Crystal; Space group; System; Method; Remark; Result; expt.
K1 S2 Y1; R-3m; As_S, 25% As substitution; DFT-PBE; doubtful; "net spin moment of the cell 0.306 μB; largest spin moment on one atom 0.119 μB"; -
silicon dioxide (110); I-4; t_film = 18.8 Å; PBE+D3; doubtful: it includes the strain energy of another functional's geometry; surface energy 1.73 J/m2; SiO2 (amorphous, fused silica): mean surface energy 0.3 J/m² (approximate, solid-vapour)